Within hybrid DFT (HSE06), Hf4NiCu (P4/mmm) is found to have an energy of formation of -0.19 eV/atom.
Bi2STeI2 (P3m1) was studied in r2SCAN+D3(BJ), where its energy of formation equals -0.56 eV/atom.
Within PBEsol+D3, Cu3BiS4 (I-42m) (remark: doubtful: it includes the strain energy of another functional's geometry) is found to have an energy of formation of -0.30 eV/atom.
Cs2AuAs (Cmcm) was studied in rSCAN (remark: doubtful: it includes the strain energy of another functional's geometry), where its energy of formation equals -0.57 eV/atom.
Within SevenNet-0 (machine-learned potential), Rb2CaBr2I2 (I4/mmm) is found to have an energy of formation of -1.86 eV/atom.
Within RPA@r2SCAN, ordered K0.5Li0.5BO2 (I-4) is found to have an energy of formation of -2.28 eV/atom.
VMoP2 (Pmm2) (3 + 3 superlattice) was studied in hybrid DFT (HSE06) (remark: doubtful: it includes the strain energy of another functional's geometry), where its energy of formation equals -0.84 eV/atom.
CsTlTiCl5Br (Imm2) was studied in DFT (LDA), where its energy of formation equals -1.77 eV/atom.
Within r2SCAN+rVV10+SOC, Pd5SnP (P4/mmm) is found to have an energy of formation of -0.57 eV/atom.
Within BLYP, Ca2AuAg (P4/mmm) is found to have an energy of formation of -0.75 eV/atom.
Within hybrid DFT (HSE06), NbNiCuAl (F-43m) is found to have an energy of formation of -0.29 eV/atom.
La3As2Bi (P-3m1) was studied in hybrid DFT (HSE06), where its energy of formation equals -1.63 eV/atom.
Y4As3S (Cmmm) was studied in PET-OMAD-S (machine-learned potential), where its energy of formation equals -1.77 eV/atom.
Tl2SnTe (I-42d) was studied in PBEsol+D3, where its energy of formation equals 0.06 eV/atom.
K4NiP2S8 (P-1) was studied in DFT (r2SCAN), where its energy of formation equals -1.01 eV/atom.
Within RPA@r2SCAN, CrB3 (R-3m) is found to have an energy of formation of -0.22 eV/atom.